Simulation summary

Nb1 Si2 (P6₂22), Ru dissolved, rich limits set by the pure elements or spontaneous vacancies, ignoring other compounds by RPBE on r²SCAN geometries (remark: the same calculation in r2SCAN missed its lab check; this route is in doubt) -> activation energy for Nb-vacancy-mediated diffusion at equilibrium under Nb-rich conditions, referenced to the most stable site 8.12 eV, Q (V_Nb mechanism, equilibrium, Si-rich, from the most stable site) 6.54 eV
N3 Nb4 (I4/mmm), Ir dissolved, rich limits set by the pure elements or spontaneous vacancies, ignoring other compounds by RPBE on r²SCAN geometries (remark: the same calculation in r2SCAN missed its lab check; this route is in doubt) -> activation energy for Nb-vacancy-mediated diffusion at equilibrium under Nb-rich conditions, referenced to the most stable site 4.28 eV, Q (V_Nb mechanism, equilibrium, N-rich, from the most stable site) 2.91 eV